Computed values

## BaGd7HO15Sc8 (Cm)
r2SCAN meta-GGA results
formation energy: -2.89 eV per atom